Cs single atom + 2 V_S2 (adjacent columns) in free-standing 1H-WS2 monolayer by HSE06+rVV10 on r2SCAN+rVV10 geometries (remark: not checked against measurements) => through-sheet diffusion barrier from where the atom lands 6.57 eV
one Ti atom on free-standing graphene with a six-atom hole (one ring) whose 6 rim atoms each carry one F by RPBE on r2SCAN+rVV10 geometries (remark: not checked against measurements; a trap on the path costs more to leave) => through-sheet diffusion barrier from where the atom lands 0.44 eV
one Ir atom on free-standing pristine monolayer 1H-MoS2, at 6% biaxial tension by r2SCAN+rVV10 (remark: not checked against measurements; a trap on the path costs more to leave) => through-sheet diffusion barrier from where the atom lands 1.02 eV
one Ir atom on a free-standing 1H-MoSe2 sheet with an isolated Mo vacancy by RPBE on r2SCAN+rVV10 geometries (remark: not checked against measurements; a trap on the path costs more to leave; leaving the opening costs more) => through-sheet diffusion barrier from where the atom lands 0.14 eV
Pt single atom + 21.8° 5/7 tilt GB (B-B bonds) in free-standing h-BN monolayer by HSE06+rVV10 on r2SCAN+rVV10 geometries (remark: not checked against measurements) => through-sheet diffusion barrier from above, starting at the landing site 3.34 eV, bottom-to-top penetration barrier (Eb) from the as-landed adsorbed state 3.33 eV
one F atom on unsupported pristine monolayer WS2 in the 1H phase by HSE06-D3(BJ) on r2SCAN+rVV10 geometries (remark: r2SCAN+rVV10 missed the one such barrier measured; the atom probably desorbs more easily than it passes; partly strain, at r2SCAN+rVV10's lattice constant) => permeation barrier across the sheet relative to the landing site 3.62 eV
one Zn adatom on free-standing monolayer 1H-MoS2 with a 21.8° pentagon-heptagon tilt boundary containing Mo-Mo bonds by RPBE on r2SCAN+rVV10 geometries (remark: not checked against measurements; leaving the opening costs more) => through-sheet diffusion barrier from where the atom lands 0.99 eV
one In atom on a free-standing 1H-TaS2 sheet with an isolated Ta vacancy by r2SCAN+rVV10 on rev-vdW-DF2 geometries (remark: not checked against measurements; a trap on the path costs more to leave; the highest hop lies on one face, not in the crossing; noisy, as this method makes the sheet falsely magnetic) => through-sheet diffusion barrier from where the atom lands 0.13 eV